Task: estimate the r2SCAN with half a core hole result for an O atom (neighbours Ga at 1.90 Å (which has 4 O), Ga at 1.94 Å (5 O), Zn at 1.99 Å (4 O), In at 2.24 Å (6 O)) in amorphous InGaZnO4 of low density (5.53 g/cm³) (defect-free, quenched sample 1, 1 eV broadening, energy scale calibrated to ZnO's measured peak) (remark: such values missed their lab check; a learned potential made the glass).
Answer: O K-edge XANES onset energy at σ = 0.25 Mb 532.55 eV, intensity-weighted mean energy of the O K-edge absorption (528–548 eV) 539.25 eV, 1st peak energy in O K-XANES (of 2 peaks) 533.9 eV and photon energy of O K-edge absorption peak 2 of 2 537.8 eV